DFT results

Formula, Functional, ρ_calc [g/cm^3], Energy relative to the most stable decomposition products [meV/atom]
orthorhombic holmium aluminate, r2SCAN meta-GGA, 7.92, -6